Computed values

Formula & Space group & Functional & Result \\
\hline
EuCrAmSnO$_{6}$ & F$\bar{4}$3m, No. 216 & r2SCAN+U & magnitude of e²qQ/h at the O site 3.39 MHz; highest ν$_{NQR}$(O) 1.01 MHz \\
CrMnRh2 & P4/mmm & DFT (r2SCAN) & single-crystal elastic constant C11 248 GPa; single-crystal elastic constant C12 109 GPa; single-crystal elastic constant C13 148 GPa; single-crystal elastic constant C33 250 GPa; single-crystal elastic constant C44 140 GPa; single-crystal elastic constant C66 136 GPa \\